Computed values

Formula & Symmetry & Functional & Energy relative to the composition-weighted average of BaSr₃Sb₂O and BaCa₃Sb₂O in their I4mm forms [meV per atom] \\
\hline
BaSr₂CaSb₂O & I4mm, No. 107 & rSCAN & 47.24 \\